PdNiGe in No. 129 / DFT-HSE06 / near-Fermi-level density of states (DOS, window half-width ≈ 0.4 eV): 0.131 states/eV per atom
Zr<sub>3</sub>SSe<sub>3</sub>Te<sub>2</sub> in No. 156 / rMS-RPBEl / near-Fermi-level density of states (DOS, window half-width ≈ 0.4 eV): 0.228 states/eV per atom
Ca<sub>2</sub>MgZn<sub>4</sub>Ge<sub>3</sub> in No. 115, silver substitutional on magnesium, 1/4 substitution / BEEF-vdW / near-Fermi-level density of states (DOS, window half-width ≈ 0.4 eV): 0.220 states/eV per atom
Nb<sub>5</sub>MoPt<sub>2</sub> in No. 115 / GAM / near-Fermi-level density of states (DOS, window half-width ≈ 0.4 eV): 1.115 states/eV per atom
TaMo<sub>3</sub>S<sub>7</sub>Te in No. 156, antimony substitutional on sulfur (site 1 of 7), 1/28 substitution / HSE06+D3(BJ) / near-Fermi-level density of states (DOS, window half-width ≈ 0.4 eV): 0.115 states/eV per atom
MgLa<sub>7</sub> in No. 225, neutral antisite magnesium on the lanthanum sublattice (next to 12 La), calculated in a cell of 32 atoms / r2SCAN+SOC / near-Fermi-level density of states (DOS, window half-width ≈ 0.4 eV): 1.265 states/eV per atom
Hf5In3 in P63/mcm / DFT-HSE06 / near-Fermi-level density of states (DOS, window half-width ≈ 0.4 eV): 0.614 states/eV per atom
Ge3C2 in I-4m2 / DFT-HSE06 / near-Fermi-level density of states (DOS, window half-width ≈ 0.4 eV): 0.037 states/eV per atom